First-principles data

Compound	Case	Method	Remark	Shift of the onset of the O K-edge absorption (relative to the same atom without the defect) [eV]	Shift of the centroid of the O K-edge absorption (relative to the same atom without the defect) [eV]
amorphous InGaZnO4 quenched at 3 K/ps	O atom (neighbours Ga at 1.88 Å (which has 4 O), Ga at 2.03 Å (5 O), In at 2.12 Å (5 O); 2.09 Å from the defect) at an O vacancy (charge +2; the missing O was bonded to 1 In, 1 Ga and 2 Zn; nearest metals Ga at 1.9 Å, In at 2.1 Å, Zn at 2.5 Å, Zn at 2.5 Å and In at 3.7 Å)	r2SCAN with half a core hole	such values missed their lab check; a learned potential made the glass	-0.39	-0.09
amorphous indium zinc oxide with an atomic In:Zn ratio of 2:1	O atom (neighbours Zn at 1.96 Å (which has 4 O), In at 2.18 Å (5 O), In at 2.19 Å (6 O), In at 2.20 Å (5 O); 2.42 Å from the defect) at an O vacancy (charge +2; the missing O was bonded to 2 In and 2 Zn; nearest metals Zn at 2.1 Å, In at 2.4 Å, Zn at 2.5 Å, In at 2.7 Å and In at 3.2 Å)	r2SCAN with half a core hole	such values missed their lab check; a learned potential made the glass	-0.54	-0.12